Calculated properties

According to GGA-PBEsol, Te substituting for Br (13-fold site) in Pb2CO3Br2 (P4/mbm) (1 in 8) has a lattice constant a of 8.292 Å, a lattice constant c of 9.103 Å, a mean distance from the doped site to its 13 nearest neighbours of 3.542 Å and a change in volume per atom of 0.886 %.
At the GGA-PBEsol level, Si5C4Ge (Cm) shows a lattice constant a of 10.76 Å, a lattice constant b of 3.155 Å and a lattice constant c of 8.003 Å.
According to GGA-PBEsol, Mo substituting for W in Na2SnWO6 (R-3) (1 in 4) has a lattice constant a of 5.487 Å, a lattice constant c of 13.53 Å, a mean distance from the doped site to its 6 nearest neighbours of 1.909 Å and a change in volume per atom of -0.127 %.
At the GGA-PBEsol level, Si substituting for P (next to 4 Al) in InGaAl2P4 (P3m1) (25% Si) shows a lattice constant a of 3.906 Å, a lattice constant c of 13.39 Å, a mean distance from the doped site to its 4 nearest neighbours of 2.498 Å and a change in volume per atom of 2.744 %.
According to GGA-PBEsol, CdHg2S3 (P3m1, trigonal) has a lattice constant a of 4.152 Å, a lattice constant c of 10.15 Å, a density of 6.684 g/cm³, a mean distance to the nearest neighbour of 2.538 Å and a shortest distance between two atoms of 2.531 Å.
At the GGA-PBE level, spinel CdGa2O4 (Fd-3m) shows a lattice constant a of 8.754 Å. When CdGa2O4 (Fd-3m) is measured, a = 8.605 Å (spinel).
At the GGA-PBEsol level, a nanosheet of In5GaSe6 shows a lattice constant a of 3.951 Å, a lattice constant b of 20.55 Å, a mean distance to the nearest neighbour of 2.591 Å, a height between the outermost atoms of 5.429 Å and a mean distance from Se to its 3 nearest neighbours of 2.613 Å.
According to r²SCAN, Zn(Al) (site 1 of 5) in GaAl5Sb6 (P3m1, trigonal) (1 out of 15) has a lattice constant a of 4.364 Å, a lattice constant c of 21.34 Å, a mean distance from the doped site to its 4 nearest neighbours of 2.636 Å and a change in volume per atom of -0.345 %.